Simulation summary

K2SiAs2 (Ibam), temperature: 50 by Boltzmann equation in r2SCAN -> direction-averaged lattice contribution to the thermal conductivity at 50 K from Boltzmann transport theory at the r2SCAN level 12.05 W m⁻¹ K⁻¹, κ_lat along the lowest-conductivity axis (T = 50 K, BTE, r²SCAN) 6.99 W m⁻¹ K⁻¹, κ_L anisotropy (max/min) at 50 K from the r²SCAN phonon BTE 2.74, average relative linewidth ⟨Γ/ω⟩ at 50 K from the r2SCAN phonon Boltzmann equation 0.32 %, proportion of κ_L due to wave-like phonon tunnelling at 50 K (Boltzmann equation, r2SCAN) 0.20 %